Crystal & Space group & Case & Theory & Result \\
\hline
CsRbK$_{2}$Cl$_{4}$ & P2/m, No. 10 & point defect Cl$_{\mathrm{i}}$[0], 32-atom cell & HSE06 & calculated widest band gap in the vicinity of the Fermi level 3.692 eV; calculated ε(lowest unoccupied) − ε(highest occupied) 2.066 eV; total spin moment per cell 1 μ_B; largest single-site spin moment (m$_{max}$) 0.440 μ_B \\
In5GaSe6 & P3m1 & - & DD-r²SCANH & calculated widest band gap in the vicinity of the Fermi level 1.347 eV; calculated ε(lowest unoccupied) − ε(highest occupied) 1.347 eV \\